Simulation summary

compound, space group, system, functional, result
Tl2BiCu3Se4, P-1, -, r2SCAN+rVV10, net magnetic moment μ 0.00 Bohr magnetons per atom
TaOI2, C2/m, (100) surface, r2SCAN+rVV10, IP 5.26 eV
monoclinic lead lanthanum fluoride (Pb2LaF7), Cm, -, r²SCAN, formation energy -3.32 eV/atom
monoclinic CsBeBN2, Cm, -, r2SCAN+rVV10, mean atomic volume 14.3 Å³ per atom